RuO4 on pristine TiN(111) with an outermost Ti layer, non-dissociative adsorption, θ = 1.08 nm⁻² by rev-vdW-DF2 (remark: partly dissociated, with a bond stretched by over 18%; at best metastable, as a reacted form is lower in r2SCAN+rVV10) → shortest interfacial Ru-Ti bond, adsorbate Ru to substrate Ti 2.66 Å